DFT results

At the optB88-vdW//rev-vdW-DF2 level, the reaction Ir(EtCp)(CO)2(g) + 1/2 H2O2(g) → Ir(s) + cyclo[C(CHCH3)CHCHCHCH](g) + 2 CO(g) + H2O(g) (remark: this method missed its lab check, putting depositions too far uphill) shows an electronic energy of reaction of 0.59 eV, a ΔG_rxn (200 °C, each gas at 1 bar) of -1.41 eV, a ΔG_rxn (300 °C, each gas at 1 bar) of -1.78 eV and a ΔG_rxn (400 °C, each gas at 1 bar) of -2.15 eV.
According to optB88-vdW//rev-vdW-DF2, the reaction RuCl2(CO)3(g) + 3 N2O(g) → Ru(s) + 3 CO2(g) + Cl2(g) + 3 N2(g) (remark: this method missed its lab check, putting depositions too far uphill) has an electronic energy of reaction of -6.56 eV, a ΔG_rxn (200 °C, each gas at 1 bar) of -8.42 eV, a ΔG_rxn (300 °C, each gas at 1 bar) of -8.78 eV and a ΔG_rxn (400 °C, each gas at 1 bar) of -9.13 eV.
At the RPBE//rev-vdW-DF2 level, the molybdenum film growth reaction Mo(C6H6)2(g) + 6 CH3CH(CH3)OH(g) → Mo(s) + 6 CH3C(CH3)O(g) + 6 C2H4(g) (remark: this method missed its lab check, putting depositions too far uphill) shows an electronic energy of reaction of 2.24 eV, a ΔG_rxn (200 °C, each gas at 1 bar) of -3.14 eV, a ΔG_rxn (300 °C, each gas at 1 bar) of -4.13 eV and a ΔG_rxn (400 °C, each gas at 1 bar) of -5.10 eV.
According to optB88-vdW//rev-vdW-DF2, the reaction 3 Rh(CH2CHCH2)3(g) + 4 SiH3CH3(g) → Rh3Si4(s) + 31/3 CH3CHCH2(g) + 7/2 H2(g) (remark: this method missed its lab check, putting depositions too far uphill) has an electronic energy of reaction of -8.14 eV, a ΔG_rxn (200 °C, each gas at 1 bar) of -13.14 eV, a ΔG_rxn (300 °C, each gas at 1 bar) of -14.19 eV and a ΔG_rxn (400 °C, each gas at 1 bar) of -15.24 eV.
According to r2SCAN+rVV10//rev-vdW-DF2, the reaction 6 Al(N(CH3)2)3(g) + 1/2 [ScBr3]2(g) → Al3Sc(s) + 3 AlBr(g) + 18 CH3NCH2(g) + 9 H2(g) (remark: this method missed its lab check, putting depositions too far uphill) has an electronic energy of reaction of 34.43 eV, a ΔG_rxn (200 °C, each gas at 1 bar) of 14.24 eV, a ΔG_rxn (300 °C, each gas at 1 bar) of 10.71 eV and a ΔG_rxn (400 °C, each gas at 1 bar) of 7.18 eV.
According to rev-vdW-DF2, the reaction AlH3(N(CH3)3)(g) + 1/2 [RhCl3]2(g) → Rh(s) + AlCl3(g) + N(CH3)3(g) + 3/2 H2(g) (remark: this method missed its lab check, putting depositions too far uphill) has an electronic energy of reaction of -4.68 eV, a ΔG_rxn (200 °C, each gas at 1 bar) of -5.87 eV, a ΔG_rxn (300 °C, each gas at 1 bar) of -6.10 eV and a ΔG_rxn (400 °C, each gas at 1 bar) of -6.33 eV.
According to RPBE//rev-vdW-DF2, the reaction 3 Ir(EtCp)(cod)(g) + 5 SiH3CH3(g) → Ir3Si5(s) + 3 cyclo[C(CHCH3)CHCHCHCH](g) + 3 CHCCCH(g) + 17/2 C2H2(g) + 23 H2(g) (cod: 1,5-cyclooctadiene) (remark: this method missed its lab check, putting depositions too far uphill) has an electronic energy of reaction of 33.20 eV, a ΔG_rxn (200 °C, each gas at 1 bar) of 8.44 eV, a ΔG_rxn (300 °C, each gas at 1 bar) of 4.22 eV and a ΔG_rxn (400 °C, each gas at 1 bar) of -0.06 eV.
At the optB88-vdW//rev-vdW-DF2 level, the reaction 2 Ni(Me-amd)2(g) + SiH4(g) → Ni2Si(s) + 2 HMe-amd(g) + 2 CH3NCCH2(g) + 2 CH2NH(g) + 2 H2(g) (HMe-amd: N,N'-dimethylacetamidine, Me-amd: N,N'-dimethylacetamidinate) (remark: this method missed its lab check, putting depositions too far uphill) shows an electronic energy of reaction of 1.71 eV, a ΔG_rxn (200 °C, each gas at 1 bar) of -2.27 eV, a ΔG_rxn (300 °C, each gas at 1 bar) of -3.03 eV and a ΔG_rxn (400 °C, each gas at 1 bar) of -3.78 eV.